Computed values

Within ωB97X-D3(BJ), the gas-phase protolysis Rh(C2H4)2(acac) + HI → Rh(C2H4)2I + Hacac (Hacac: acetylacetone (enol), acac: acetylacetonate) is found to have a Rh-O distance (reacting bond in the first reactant) of 2.05 Å, a Rh-O Mayer bond order (reacting bond in the first reactant) of 0.72, a Hirshfeld charge on the Rh in the first reactant of 0.36 e, a H-I distance (reacting bond in the second reactant) of 1.61 Å and a H-I Mayer bond order (reacting bond in the second reactant) of 0.99.